Computed values

r2SCAN+rVV10 gives VTiAt6 (space group P-31m) a V-projected spin moment magnitude from a calculation with spin-orbit coupling of 2.48 Bohr magnetons.

r²SCAN predicts that Zn3Rh2Ca2 (space group C2/m) has a principal component of the electric field gradient at the calcium site of -3.52 ×10²¹ V/m², a calcium electric field gradient (EFG) asymmetry parameter of 0.58, an absolute value of eQV_zz/h at the calcium nucleus of 3.47 MHz, a max. NQR freq. (Ca) of 0.718 MHz, a principal component of the electric field gradient at the rhodium site of 6.74 ×10²¹ V/m² and a rhodium electric field gradient (EFG) asymmetry parameter of 0.65.

r²SCAN gives Pt3CoSc4 (space group I4/mmm) a Sc 3d orbital occupancy per atom of 1.9, an occupied Sc 3d band center relative to the Fermi level of -2.73 eV, a Co 3d orbital occupancy per atom of 7.8, an occupied Co 3d band center relative to the Fermi level of -2.18 eV, a Pt 5d orbital occupancy per atom of 9.0 and an occupied Pt 5d band center relative to the Fermi level of -3.92 eV.

r²SCAN gives Zn8Mg4La (space group I4/mmm) an abs. cross section per particle volume (small sphere in water, 400–700 nm) of 9.9 μm²/μm³ and an abs. cross section per particle volume (small sphere in water, 700–1350 nm) of 2.6 μm²/μm³.

r2SCAN+rVV10 gives BiLi4Cs2Sb (space group Pmm2) an electron effective mass m* of 0.24 m_0.

r²SCAN predicts that V3CrSe6 (space group R3) has a plasma frequency ωp of 0.79 eV, a r.m.s. Fermi speed of 0.84 ×10⁵ m/s, a product of electrical resistivity ρ and carrier mean free path λ of 71.6 ×10⁻¹⁶ Ω m² and a spin polarisation of the current of 95 %.

r2SCAN+rVV10 gives Sc5Se8 (space group C2/m) a stiffness coefficient c46 of -3.4 GPa.

r²SCAN predicts that PtMn3 (space group P6_3/mmc) has a stiffness coefficient c11 of 221 GPa, a stiffness coefficient c12 of 84.3 GPa, a stiffness coefficient c13 of 55.6 GPa, a stiffness coefficient c33 of 251 GPa and a stiffness coefficient c44 of 52.3 GPa.

r²SCAN gives Zn6Zr2Mg (space group P6/mmm) a ρλ along the worst axis of 27.0 ×10⁻¹⁶ Ω m².

r2SCAN+rVV10 gives Na2Cs3I3Br2 (space group I4/mmm) a mean Bader charge on cesium atoms of 0.83 e, a mean Bader charge on sodium atoms of 0.86 e, a mean Bader charge on iodine atoms of -0.82 e and a mean Bader charge on bromine atoms of -0.87 e.

r²SCAN predicts that Ti3S (space group P4_2/n) has a Ti–S nearest-neighbor distance of 2.45 Å.

r²SCAN predicts that ZnMgY6 (space group I4/mmm) has an abs. cross section per particle volume (small sphere in water, 400–700 nm) of 19 μm²/μm³ and an abs. cross section per particle volume (small sphere in water, 700–1350 nm) of 6.5 μm²/μm³.

r²SCAN gives Sc4AsP2Se (space group P2/m) a ρλ along the worst axis of 23.7 ×10⁻¹⁶ Ω m².

r²SCAN predicts that SnU3Na3S8 (space group R-3m) has a formation energy of -1.56 eV per atom.

r²SCAN predicts that HfAsTe (space group Immm) has a nearest-neighbour As–As distance of 2.62 Å, a Hf–As nearest-neighbor distance of 2.82 Å and a Hf–Te nearest-neighbor distance of 2.95 Å.

r²SCAN gives V2Ta (space group P6_3/mmc) a Fermi-level DOS including spin-orbit effects of 0.78 per eV per atom and a binding energy per atom relative to free atoms (SOC included) of 5.73 eV per atom.